DFT results

Task: estimate the DFT-r2SCAN result for Mg4Te3Se [Pmn21].
Answer: ρ 3.65 g/cc, decomposition energy ΔEd (compound minus competing phases) 7 meV atom⁻¹ and E_coh per atom 3.18 eV per atom

Q: What does DFT-r2SCAN give for Mg5Se4S [Immm]?
A: The ρ is 3.92 g/cc, the decomposition energy ΔEd (compound minus competing phases) is 17 meV atom⁻¹ and the E_coh per atom is 3.66 eV per atom.

Task: estimate the r²SCAN+rVV10 result for YAlSe3 [Ama2, #40].
Answer: ρ 4.06 g/cc, decomposition energy ΔEd (compound minus competing phases) 35 meV atom⁻¹ and E_coh per atom 4.80 eV per atom

Q: What does DFT-r2SCAN give for LiAuS [Fddd, #70]?
A: The ρ is 6.83 g/cc, the decomposition energy ΔEd (compound minus competing phases) is -7 meV atom⁻¹ and the E_coh per atom is 3.46 eV per atom.

Task: estimate the DFT-r2SCAN result for Zr3Co8Cu [R-3m].
Answer: ρ 8.34 g/cc, decomposition energy ΔEd (compound minus competing phases) 56 meV atom⁻¹, E_coh per atom 5.06 eV per atom and density of states at the Fermi level 0.91 per eV per atom

Q: What does DFT-r2SCAN give for KBaMn4P4 [Cmmm]?
A: The ρ is 4.11 g/cc, the decomposition energy ΔEd (compound minus competing phases) is 0 meV atom⁻¹, the E_coh per atom is 3.80 eV per atom and the density of states at the Fermi level is 0.41 per eV per atom.

Q: What does DFT-r2SCAN give for TiTa5C3 [C2/m, #12]?
A: The ρ is 13.18 g/cc, the decomposition energy ΔEd (compound minus competing phases) is 115 meV atom⁻¹, the E_coh per atom is 8.07 eV per atom and the density of states at the Fermi level is 0.42 per eV per atom.

Q: What does DFT-r2SCAN give for rocksalt-derived Mg2NbN3 [C2/m, #12]?
A: The ρ is 4.88 g/cc, the decomposition energy ΔEd (compound minus competing phases) is 17 meV atom⁻¹ and the E_coh per atom is 5.26 eV per atom.

Task: estimate the DFT-r2SCAN result for Zr6Ni20P13 [P-6, #174].
Answer: ρ 7.31 g/cc, decomposition energy ΔEd (compound minus competing phases) -36 meV atom⁻¹, E_coh per atom 5.33 eV per atom and density of states at the Fermi level 0.46 per eV per atom

Task: estimate the DFT-r2SCAN result for Cu3Cr3Te8 [R-3m, #166].
Answer: ρ 6.52 g/cc, decomposition energy ΔEd (compound minus competing phases) 34 meV atom⁻¹, E_coh per atom 3.16 eV per atom and density of states at the Fermi level 0.43 per eV per atom

Q: What does DFT-r2SCAN give for TlCu4S3 [P4/mmm]?
A: The ρ is 6.58 g/cc, the decomposition energy ΔEd (compound minus competing phases) is 6 meV atom⁻¹, the E_coh per atom is 3.62 eV per atom and the density of states at the Fermi level is 0.45 per eV per atom.

Q: What does r²SCAN+rVV10 give for Ba3Sc4O9 [R-3m]?
A: The ρ is 5.36 g/cc, the decomposition energy ΔEd (compound minus competing phases) is -20 meV atom⁻¹ and the E_coh per atom is 6.67 eV per atom.

Task: estimate the DFT-r2SCAN result for YTa3O9 [P21/m].
Answer: ρ 8.01 g/cc, decomposition energy ΔEd (compound minus competing phases) 1 meV atom⁻¹ and E_coh per atom 7.43 eV per atom

Q: What does DFT-r2SCAN give for Zr2NbH6 [Immm, #71]?
A: The ρ is 5.96 g/cc, the decomposition energy ΔEd (compound minus competing phases) is 14 meV atom⁻¹, the E_coh per atom is 4.03 eV per atom and the density of states at the Fermi level is 0.36 per eV per atom.

Task: estimate the DFT-r2SCAN result for MoIrSi [Pnma, #62].
Answer: ρ 12.35 g/cc, decomposition energy ΔEd (compound minus competing phases) -35 meV atom⁻¹, E_coh per atom 6.37 eV per atom and density of states at the Fermi level 0.27 per eV per atom

Task: estimate the DFT-r2SCAN result for LaRu2Si2 [I4/mmm, #139].
Answer: ρ 7.38 g/cc, decomposition energy ΔEd (compound minus competing phases) -106 meV atom⁻¹, E_coh per atom 6.12 eV per atom and density of states at the Fermi level 0.37 per eV per atom

Task: estimate the r²SCAN+rVV10 result for In4Sn3O12 [P-1].
Answer: ρ 7.29 g/cc, decomposition energy ΔEd (compound minus competing phases) 33 meV atom⁻¹ and E_coh per atom 4.80 eV per atom
Measurements on In4Sn3O12 (rhombohedral, fluorite-related, R-3) find a density of 7.3 g/cm³ (theoretical (X-ray) density).

Q: What does DFT-r2SCAN give for BeTe [F-43m]?
A: The ρ is 5.01 g/cc, the decomposition energy ΔEd (compound minus competing phases) is -465 meV atom⁻¹ and the E_coh per atom is 3.50 eV per atom.
In experiments on BeTe (F-43m), the density is 5.09 g/cm³ (zincblende, calculated (X-ray) density) and the cohesive energy is 661 kJ/mol, or 3.43 eV per atom (heats of formation).

Task: estimate the r²SCAN+U result for MgMnF5 [C2/c, #15].
Answer: ρ 3.40 g/cc and decomposition energy ΔEd (compound minus competing phases) 98 meV atom⁻¹

Task: estimate the DFT-r2SCAN result for Cr3AlC2 [P6_3/mmc, #194].
Answer: ρ 5.26 g/cc, decomposition energy ΔEd (compound minus competing phases) 34 meV atom⁻¹, E_coh per atom 4.94 eV per atom and density of states at the Fermi level 0.59 per eV per atom

Q: What does DFT-r2SCAN give for PuRhB4 [Pbam, #55]?
A: The ρ is 10.49 g/cc, the decomposition energy ΔEd (compound minus competing phases) is 19 meV atom⁻¹, the E_coh per atom is 6.16 eV per atom and the density of states at the Fermi level is 0.25 per eV per atom.

Task: estimate the DFT-r2SCAN result for YAu [Cmcm].
Answer: ρ 9.98 g/cc, E_coh per atom 4.73 eV per atom and density of states at the Fermi level 0.715 per eV per atom

Q: What does DFT-r2SCAN give for CsLiCl2 [P4/nmm, #129]?
A: The ρ is 3.07 g/cc, the decomposition energy ΔEd (compound minus competing phases) is 7 meV atom⁻¹ and the E_coh per atom is 3.38 eV per atom.

Q: What does DFT-PBEsol give for Zr5Ge2As2 [Cmce, #64]?
A: The ρ is 7.31 g/cc, the decomposition energy ΔEd (compound minus competing phases) is -28 meV atom⁻¹ and the density of states at the Fermi level is 0.31 per eV per atom.